{"formula": "CaScSb", "sg": "I4/mmm", "case": "neutral missing scandium atom (V_Sc), supercell of 30 atoms", "xc": "DFT-PBEsol", "density of states N(E) averaged over approximately EF ± 0.4 eV [states/eV per atom]": 0.906}